Computed values

formula  symmetry  theory  enthalpy of formation [eV/atom]
Ba2Cu3  R-3m  DFT-r2SCAN  0.08